At the HISS level, TaHf6 [I4/mmm] shows a calculated energy band gap of 0.0 eV.

According to PET-OMat-S (machine-learned potential), Rb2PbSn2Se4 [C2/m] has a polycrystalline shear modulus in the Voigt-Reuss-Hill approximation of 8.47 GPa, a Young's modulus (Voigt–Reuss–Hill average) of 22.03 GPa, a Poisson's ratio from the Hill-averaged bulk and shear moduli of 0.301, an isotropic aggregate VP of 2.435 km/s, a polycrystalline transverse sound velocity of 1.300 km/s and an elastic Debye temperature θD of 133.1 K.

According to r²SCAN-L, Cr3B4 [Immm] (at 8 GPa) has a calculated energy band gap of 0.0 eV. Experiment gives Cr3B4 (Immm) at ambient pressure a band gap of 0 eV (metallic, no gap).

At the HSE06 level, MgMnSe2 [P-4m2] (+2% biaxial strain in the (001) plane, other dimensions held) shows a calculated energy band gap of 2.4 eV.

According to TASK, Rb2CaSe2O8 [R-3m] (ε_biax = -2.25% in the (0001) plane, all other strains zero) has an average electron effective mass of 0.68 m₀.

According to r²SCAN, CuCdGaS3 [Cc] (P1 site ordering, fraction of unlike pairs = 71%) has an energy per atom referenced to the Cm atomic arrangement of 1.674 meV/atom.

At the r²SCAN level, CuWS4 [P2/c] shows a ρ_calc of 5.646 g cm⁻³, a nearest-neighbor distance averaged over all atoms of 2.294 Å, an a-axis lattice constant of 5.331 Å, a unit-cell parameter b of 7.040 Å, a unit-cell edge length c of 5.889 Å and a conventional unit cell angle β of 91.29 deg.

According to GGA-PBEsol, UNi2P2O10 [P-1] has an E_form of -2.1 eV/atom.

At the GGA-PBEsol level, ScVCu4Ga2 [P4/mmm] (remark: not the ground state) shows a calculated energy band gap of 0.0 eV.

At the GGA-PBEsol level, RhSn [C2/m] shows a reflectance at 589 nm of 53.63 %, a n at 589 nm of 3.264, a 589 nm extinction coefficient of 3.158, a n at 193 nm of 1.608 and a 193 nm extinction coefficient of 2.571.

At the GGA-PBEsol level, huanzalaite (MgWO4) shows an average electron effective mass of 2.27 m₀.

At the PBEsol+DMFT level, MnZnF4 [Pnc2] (remark: not the ground state) shows a largest paramagnetic-state d-shell local moment at long times of 4.922 Bohr magnetons and a largest unscreened (instantaneous) d-shell local moment of 4.929 Bohr magnetons.